Calculated properties

| compound | space group | theory | result |
|---|---|---|---|
| AgAl2Au2MgY3 | Amm2 | r2SCAN | optical reflectivity R at 450 nm 53 %; optical reflectivity R at 550 nm 58 %; optical reflectivity R at 633 nm 57 %; optical reflectivity R at 650 nm 57 % |
| CaSc5Al3 | P63/mcm | r2SCAN | ΔEf -0.30 eV per atom |